Computed values

| crystal | symmetry | case | theory | result |
|---|---|---|---|---|
| BiTeSe₄ | P-1 | - | HSEsol | calculated energy band gap 0.00 eV |
| NbW₆Mo₅ | Immm | (001)-oriented surface, 20.1 Å thick film | r2SCAN+SOC | WF 4.70 eV |